Calculated properties

Compound; Space group; Method; E_f [eV/atom]
MnReF6; #148; r²SCAN+U; -2.59